[r2SCAN with a full core hole] am-InGaZnO4, O atom (neighbours Zn at 1.86 Å (which has 3 O), In at 2.04 Å (5 O), In at 2.10 Å (5 O); 3.3 Å from the defect) at an O vacancy (charge +2; the missing O was bonded to 2 In and 1 Ga; nearest metals In at 2.3 Å, Ga at 2.9 Å, In at 3.0 Å, Ga at 3.7 Å and Ga at 3.8 Å), 1 eV line broadening, absolute energy scale set by the measured peak of ZnO (remark: such values missed their lab check; a learned potential made the glass): oxygen K-edge photoabsorption onset (defined by σ reaching 0.25 Mb) = 531.22 eV, E_centroid (O K-edge XAS, 528–548 eV) = 538.25 eV, location of the 1st of 4 maxima in the O K-edge absorption cross-section = 532.4 eV, O K-edge absorption peak energy (2nd of 4 peaks) = 535.5 eV, O K-edge XANES peak position (peak 3 of 4) = 539.1 eV, O K-edge XANES peak energy (peak 4 of 4) = 544.2 eV